{"formula": "Al₂NP", "sg": "Cm", "xc": "PBEsol", "formation energy [eV per atom]": -0.76}
{"formula": "Ca₃Ga₈", "sg": "Immm", "xc": "PET-OMat-S (machine-learned potential)", "formation energy [eV per atom]": -0.43}
{"formula": "Ba₂TiVS₆", "sg": "P3̄m1", "xc": "MACE-MPA-0 (machine-learned potential)", "formation energy [eV per atom]": -1.51}
{"formula": "WSeS", "case": "freestanding sheet", "xc": "PBE", "formation energy [eV per atom]": -0.69}
{"formula": "ordered PtS₀.₅Se₀.₇₅Te₀.₇₅", "sg": "P3m1", "xc": "r²SCAN+D3(BJ)", "formation energy [eV per atom]": -0.40}
{"formula": "LaLuAl₂O₆", "sg": "Imm2", "xc": "PBE", "formation energy [eV per atom]": -3.26}
{"formula": "TaNbO₅", "sg": "Pm", "xc": "LDA", "remark": "doubtful: it includes the strain energy of another functional's geometry", "formation energy [eV per atom]": -3.07}
{"formula": "AlB2N3", "sg": "Cmcm", "xc": "LDA", "remark": "doubtful: it includes the strain energy of another functional's geometry", "formation energy [eV per atom]": -1.22}
{"formula": "rock-salt GeSe", "xc": "WC", "formation energy [eV per atom]": -0.29, "measured": "GeSe (Pnma): formation enthalpy -50.3 kJ/mol, or -0.26066 eV/atom (298.15 K)"}
{"formula": "SrGd₂AlP₃", "sg": "Cmce", "xc": "PBE+U", "formation energy [eV per atom]": -1.03}
{"formula": "Bi2InSb3Se9", "case": "sheet", "xc": "r²SCAN+rVV10", "remark": "doubtful: it includes the strain energy of another functional's geometry", "formation energy [eV per atom]": -0.34}
{"formula": "ordered Ga₀.₂Al₀.₈N", "sg": "Imm2", "xc": "r²SCAN+D3(BJ)", "remark": "doubtful: it includes the strain energy of another functional's geometry", "formation energy [eV per atom]": -1.43}
{"formula": "Cs₂AuCuO₂", "sg": "C2/m", "xc": "r²SCAN", "formation energy [eV per atom]": -1.00}
{"formula": "Pt₂NI", "sg": "P4̄m2", "xc": "SCAN", "remark": "doubtful: it includes the strain energy of another functional's geometry", "formation energy [eV per atom]": 0.62}
{"formula": "RbAgI₂", "sg": "P3̄m1", "xc": "r²SCAN", "remark": "doubtful: it includes the strain energy of another functional's geometry", "formation energy [eV per atom]": -1.05}
{"formula": "cubic PbTiO₃", "xc": "PBE", "formation energy [eV per atom]": -2.31, "measured": "PbTiO3 (distorted CaTiO3 type, P4mm): formation enthalpy -286.5 kcal/mol, or -2.485 eV/atom (298 K)"}
{"formula": "SnHf5N8", "sg": "F-43m", "xc": "vdW-DF-cx", "remark": "doubtful: it includes the strain energy of another functional's geometry", "formation energy [eV per atom]": -1.72}
{"formula": "KScZr₂O₆", "sg": "Pmm2", "xc": "PBE", "formation energy [eV per atom]": -3.04}
{"formula": "ordered Sn₀.₂₅Si₀.₇₅C", "sg": "Pmm2", "xc": "vdW-DF", "remark": "doubtful: it includes the strain energy of another functional's geometry", "formation energy [eV per atom]": 0.72}
{"formula": "Rb₃NbO₈", "sg": "I4̄2m", "xc": "WC", "remark": "doubtful: it includes the strain energy of another functional's geometry", "formation energy [eV per atom]": -1.45}
{"formula": "NiCu", "sg": "P6̄m2", "xc": "PBEsol", "formation energy [eV per atom]": 0.02}
{"formula": "Na2Al2SiAs", "sg": "P4mm", "xc": "revPBE", "remark": "doubtful: it includes the strain energy of another functional's geometry", "formation energy [eV per atom]": -0.22}
{"formula": "TaVC₂", "sg": "P4/mmm", "xc": "optB86b-vdW", "formation energy [eV per atom]": -0.56}
{"formula": "CdP₂", "sg": "I4₁22", "xc": "PBEsol", "formation energy [eV per atom]": -0.11}